Simulation summary

When a neutral Rh vacancy (14-fold site) in rhombohedral CrRh4Ga3 (R-3m) (32-atom cell) is calculated with r2SCAN, the average outward movement of the atoms coordinating the defect site is -0.026 Å and the largest displacement of a host atom is 0.125 Å. When a (110)-oriented surface of cubic NaBa2RuO6 (Fm-3m) (11.6 Å film) is calculated with PBEsol, the DOS near E_F (about ±0.2 eV) is 0.528 states/eV per atom, the spin polarisation near the Fermi level is 56.98 % and the largest atomic spin magnetic moment is 0.482 Bohr magnetons. When vanadium substituting for Ti (site 1 of 3) in orthorhombic ordered TiPtGe0.4Si0.6 (Imm2) (1 in 10) is calculated with r2SCAN, the a-axis lattice constant is 4.160 Å, the b lattice parameter is 20.80 Å, the c-axis length is 5.914 Å, the ⟨d⟩ from the doped site to its 4 NNs is 2.518 Å and the change in cell volume per atom is -0.269 %. We ran BEEF-vdW on tetragonal AgIn2SbTe2 (I-4m2) and found that its cell volume per atom is 36.7 Å³/atom. We ran LDA on Hf substituting for Sb in Cu3SbSe4 (I-42m) (1 in 4) and found that its DOS near E_F (about ±0.4 eV) is 0.421 states/eV per atom. When MnAl2Ge (Cmcm) is calculated with PBEsol, the a-axis lattice constant is 3.817 Å, the b lattice parameter is 7.643 Å, the c-axis length is 7.871 Å, the mass per unit volume is 5.251 g/cc, the mean nearest-neighbour distance is 2.476 Å and the minimum nearest-neighbour distance is 2.385 Å. We ran MS1 on Na substituting for Si (site 2 of 2) in α-Si3N4 (P31c) (1 in 24) and found that its total spin magnetic moment of the cell is 3 Bohr magnetons and its largest atomic spin magnetic moment is 0.500 Bohr magnetons. We ran r2SCAN on a neutral In-on-As antisite defect (next to 4 In) in orthorhombic ordered In0.6Al0.4P0.6As0.4 (Imm2) (30-atom cell, from the pure elements) and found that its E_form is 2.51 eV. We ran SevenNet-0 (machine-learned potential) on a (100)-oriented surface of tetragonal ScNbSi (I4/mmm) (3.8 Å film) and found that its surface energy γ is 1.84 J/m^2. When a (010)-oriented surface of monoclinic ordered In0.5Al0.5P0.25Sb0.75 (Cm) (10.9 Å film) is calculated with HSEsol, the valence band maximum below the vacuum level is 5.30 eV. We ran PET-OMat-S (machine-learned potential) on a neutral Zr vacancy (next to 6 N) in triclinic Zr7C2N5 (P-1) (28-atom cell, from the pure elements) and found that its E_form is 3.36 eV. We ran PBEsol on a (010)-oriented surface of monoclinic La6PSb5 (C2/m) (13.5 Å film) and found that its DOS near E_F (about ±0.2 eV) is 0.375 states/eV per atom.